crystal; space group; case; measured; method; result
CrVO4; Cc; -; -; r2SCAN+U; theoretical density 4.61 g/cm³
L12 LaPb₃; -; -; -; BEEF-vdW; "theoretical density 9.96 g/cm³; N(EF) 0.80 per eV per atom"
Cu2AlS2Cl; I-4m2; -; -; r2SCAN+rVV10; "theoretical density 3.81 g/cm³; decomposition energy (negative if stable) 73 meV per atom; E_coh per atom 4.09 eV atom⁻¹"
MnRhTe; F4̄3m; -; -; r2SCAN; "theoretical density 8.20 g/cm³; decomposition energy (negative if stable) 23 meV per atom; E_coh per atom 4.10 eV atom⁻¹; N(EF) 0.43 per eV per atom"
CuGa₃LaRu; P6̄m2; -; -; r2SCAN; "theoretical density 8.05 g/cm³; decomposition energy (negative if stable) 102 meV per atom; E_coh per atom 4.20 eV atom⁻¹; N(EF) 0.87 per eV per atom"
Ge₂Zr; Cmcm; -; -; PBE; "theoretical density 7.09 g/cm³; decomposition energy (negative if stable) -65 meV per atom; E_coh per atom 5.16 eV atom⁻¹; N(EF) 0.27 per eV per atom"
B1 LaSb; -; -; cohesive energy = 913 kJ/mol (heats of formation); PBE; "theoretical density 6.16 g/cm³; decomposition energy (negative if stable) -217 meV per atom; E_coh per atom 4.74 eV atom⁻¹; N(EF) 0.12 per eV per atom"
Be₃Ni₂Ta; P6/mmm; -; -; r2SCAN; "theoretical density 8.67 g/cm³; E_coh per atom 5.17 eV atom⁻¹; N(EF) 0.307 per eV per atom"
Ir₃S₄Sb; Cc; -; -; r2SCAN+rVV10; "theoretical density 10.16 g/cm³; decomposition energy (negative if stable) 89 meV per atom; E_coh per atom 5.20 eV atom⁻¹"
CsF₃Ru; P4/mmm; -; -; r2SCAN; "theoretical density 5.36 g/cm³; decomposition energy (negative if stable) 358 meV per atom; E_coh per atom 3.92 eV atom⁻¹"
monoclinic Cu2GeS3; Cc; -; density = 4.36 g/cm³; PBE; "theoretical density 4.34 g/cm³; decomposition energy (negative if stable) 9 meV per atom; E_coh per atom 3.65 eV atom⁻¹"
BTcV; Cmcm; -; -; r2SCAN; "theoretical density 8.20 g/cm³; E_coh per atom 6.30 eV atom⁻¹; N(EF) 0.655 per eV per atom"
Rb4Tl4CaO5; C2/m; -; -; r2SCAN+rVV10; "theoretical density 6.49 g/cm³; decomposition energy (negative if stable) 141 meV per atom; E_coh per atom 3.37 eV atom⁻¹"
ClO₂PbSb; Cmcm; -; density = 7.05 g/cm³ (nadorite, single crystal, X-ray density); r2SCAN+rVV10; "theoretical density 7.10 g/cm³; decomposition energy (negative if stable) -70 meV per atom; E_coh per atom 4.09 eV atom⁻¹"
HLiO; P4/nmm; -; density = 1.46 g/cm³ (293 K); optB86b-vdW; "theoretical density 1.49 g/cm³; decomposition energy (negative if stable) -63 meV per atom"
Al₃O₂; R3̄m; NSP calculation; -; r2SCAN; "theoretical density 3.13 g/cm³; E_coh per atom 5.30 eV atom⁻¹; N(EF) 0.112 per eV per atom"
Cs₂O₂; Immm; -; density = 4.74 g/cm³ (powder, X-ray density); r2SCAN; "theoretical density 4.70 g/cm³; decomposition energy (negative if stable) -90 meV per atom; E_coh per atom 2.91 eV atom⁻¹"
KGe3NbO9; P-6c2; -; -; r2SCAN+rVV10; "theoretical density 3.84 g/cm³; decomposition energy (negative if stable) 62 meV per atom; E_coh per atom 5.42 eV atom⁻¹"
La₂N₂S₂Ti; Fmm2; -; -; r2SCAN+rVV10; "theoretical density 5.66 g/cm³; decomposition energy (negative if stable) -39 meV per atom; E_coh per atom 6.36 eV atom⁻¹"
Br₄Li₂Mg; Cmmm; -; -; r2SCAN; "theoretical density 3.58 g/cm³; decomposition energy (negative if stable) 2 meV per atom; E_coh per atom 3.18 eV atom⁻¹"
Ru₂Si₂U; I4/mmm; -; density = 10.1 g/cm³ (body-centred tetragonal); PBE; "theoretical density 10.00 g/cm³; decomposition energy (negative if stable) -29 meV per atom; E_coh per atom 6.45 eV atom⁻¹; N(EF) 0.95 per eV per atom"
Mo₂O₆Re; P4₂/mnm; -; -; r2SCAN; "theoretical density 8.09 g/cm³; E_coh per atom 5.86 eV atom⁻¹; N(EF) 0.259 per eV per atom"
Co₃Pa₃Sb₄; I4̄3d; -; -; r2SCAN+rVV10; "theoretical density 11.27 g/cm³; decomposition energy (negative if stable) -192 meV per atom; E_coh per atom 5.36 eV atom⁻¹"
Ag₅Hg₂O₆; C2/m; -; -; r2SCAN; "theoretical density 7.06 g/cm³; decomposition energy (negative if stable) 113 meV per atom; E_coh per atom 2.61 eV atom⁻¹; N(EF) 0.45 per eV per atom"